First-principles data

## BPO4 (P-43n)
G₀W₀@r²SCAN, before the exciton results
calculated G₀W₀ quasiparticle gap (excitonic effects neglected): 10.74 eV

## I6BrCl (P1)
G₀W₀@r²SCAN, before the exciton results
calculated G₀W₀ quasiparticle gap (excitonic effects neglected): 2.28 eV

## high-temperature cubic RbClO4
G₀W₀@r²SCAN, before the exciton results
calculated G₀W₀ quasiparticle gap (excitonic effects neglected): 9.27 eV

## KLiZnS2 (I-4m2)
G₀W₀@r²SCAN, before the exciton results
calculated G₀W₀ quasiparticle gap (excitonic effects neglected): 4.42 eV

## NaMg2PBr2 (P-3m1)
G₀W₀@r²SCAN, before the exciton results
calculated G₀W₀ quasiparticle gap (excitonic effects neglected): 4.04 eV

## LiClO3 (P1)
G₀W₀@r²SCAN, before the exciton results
calculated G₀W₀ quasiparticle gap (excitonic effects neglected): 7.35 eV

## 3.65 Å phase (MgSi(OH)6) (P21)
G₀W₀@r²SCAN, before the exciton results
calculated G₀W₀ quasiparticle gap (excitonic effects neglected): 9.48 eV

## KAsO3 (Pbcm)
G₀W₀@r²SCAN, before the exciton results
calculated G₀W₀ quasiparticle gap (excitonic effects neglected): 6.28 eV

## KH2SCl (Pmma)
G₀W₀@r²SCAN, before the exciton results
calculated G₀W₀ quasiparticle gap (excitonic effects neglected): 7.53 eV

## Li5AgS3 (Imm2)
G₀W₀@r²SCAN, before the exciton results
calculated G₀W₀ quasiparticle gap (excitonic effects neglected): 4.23 eV

## AlPO4 (C2)
G₀W₀@r²SCAN, before the exciton results
calculated G₀W₀ quasiparticle gap (excitonic effects neglected): 9.65 eV

## NaLiBa2H6 (Fm-3m)
G₀W₀@r²SCAN, before the exciton results
calculated G₀W₀ quasiparticle gap (excitonic effects neglected): 4.17 eV

## zinc-blende ZnS (F-43m)
G₀W₀@r²SCAN, before the exciton results
calculated G₀W₀ quasiparticle gap (excitonic effects neglected): 3.74 eV